the gas-phase ligand exchange MoH3Cl + SiH4 → MoH4 + SiH3Cl by transition-state theory with Eckart tunneling on ωB97M-V//ωB97X-D3(BJ) (remark: not checked against measurements) -> decadic logarithm of the reaction rate constant in cm³ per molecule per second at 100 °C in the high-pressure limit -22.7, decadic logarithm of the reaction rate constant in cm³ per molecule per second at 200 °C in the high-pressure limit -20.5, decadic logarithm of the reaction rate constant in cm³ per molecule per second at 300 °C in the high-pressure limit -19.1, decadic logarithm of the reaction rate constant in cm³ per molecule per second at 400 °C in the high-pressure limit -18.0